Calculated properties

B2 CoFe (#221) | r²SCAN | magnetization M: 2.41 μ_B/atom; vs experimental value: saturation moment per atom 2.5 μB (ordered CsCl type, 298 K, atomically ordered, approximate value)
Nd2Ti3O9 (C2/m) | GGA-PBEsol (remark: 4f moments left out) | magnetization M: 0.00 μ_B/atom